Computed values

HSE gives a defect pair of an O vacancy and an Y-on-Hf substitution in ordered Hf0.5Zr0.5O2 [Pc] (ordered alloy, lowest-energy configuration for each charge state) (remark: not checked against measurements) a minimum principal component of the elastic dipole tensor, charge state -1, Fermi level at the valence band maximum (positive for expansion) of 3.7 eV, an elastic dipole P_mid (intermediate eigenvalue, positive for outward expansion of the crystal), charge -1, E_F = VBM of 7.1 eV and a P_1 in the -1 charge state for E_F = E_v (elastic dipole principal values ordered P_1 ≥ P_2 ≥ P_3, positive for dilatation of the crystal) of 10.3 eV. HSE06 on r2SCAN geometries gives an interstitial Ni in organosilicate glass (SiCOH) where methyl groups number one-third of the Si atoms (net charge -1, Fermi energy at midgap, cell average over ground-state sites) (remark: not checked against measurements; the glass is a bond-switching model) an E_sol vs. isolated Ni atom of 1.17 eV. r2SCAN+rVV10 on rescaled rev-vdW-DF2 geometries gives inward transport of atomic hydrogen at the PtSi (011) facet terminated by silicon (axis convention b < a < c, the least-bound H of an adlayer with θ(H) = 10.1 nm⁻² (8 per cell), other H atoms remaining on the surface, hop from the preferred adsorption site to the preferred site 0–2.37 Å deep) (remark: not checked against measurements; metastable, as a structure with two adatoms bonded lies lower) an E_a (overall, without ZPE) of 1.50 eV. rev-vdW-DF2//r2SCAN+rVV10 predicts that the etch step (*Ge)2Ge(OH)2 + HF(g) → (*Ge)GeF(OH)2 + *GeH (HF breaking the Ge-Ge back bond; once the site has reacted with 1 H2O) on dimerized Ge(100)-(2×1) with one terminal Ge-H bond per dimer atom (A_cell = 1.28 nm²) (remark: r2SCAN+rVV10 missed its lab check on barriers) has an activation energy from the adsorbed state of 1.82 eV, an E(TS) − E(separated reactants) of 1.27 eV and an E_a (reverse) of 1.32 eV.